DFT results

| compound | space group | case | theory | result |
|---|---|---|---|---|
| Ta2Te3 | C2/m | - | rev-vdW-DF2 | density 9.43 g/cm³; energy above competing phases -9 meV/atom; states at Fermi level 0.48 per eV per atom |
| trigonal Sr6La3Ga2GeV6O27 | P-31m | (10-10) face | r2SCAN | surface energy 1.2 J/m2 |